Calculated properties

Formula  Space group  Functional  Remark  Result
Ba4O9Ta2  #165  r²SCAN  has imaginary modes; without LO-TO splitting  highest optical phonon frequency at Γ 747 1/cm
AgF4In  #65  r²SCAN  -  band center of the strongest IR absorption 504 1/cm; I_IR of the strongest band 343 km/mol; total IR intensity 1150 km/mol; highest polar LO phonon frequency 572 1/cm